Computed values

PBE predicts that the (11-20) surface of GaAlN2 in P3m1, #156 (film thickness 6.3 Å) has an electron affinity (EA) of 3.69 eV.
PBE predicts that the (11-20) surface of DyGa2 in P6/mmm, #191 (film thickness 4.3 Å) has a magnetization M of 1.53 μB/atom.